DFT results

When a surface Mo atom (bonded to 10 Mo, and to Ga of the adsorbate; level with the adsorbate-free surface's top heavy atom; one of 3 alike) beside reacted GaMe3 (split into CH3Ga (on Mo) and 2 × CH3 (on Mo)) on clean Mo(110) surface (surface concentration Γ = 0.89 nm⁻²) is calculated with PBEsol ΔSCF on r2SCAN+rVV10 geometries (remark: its lab check passed, but had no case like this; other products may be lower), the EB(Mo 3d5/2) (EF = 0, calibrated to one experimental line) is 227.58 eV and the Mo 3d5/2 core-level shift with respect to the substrate line is -0.32 eV.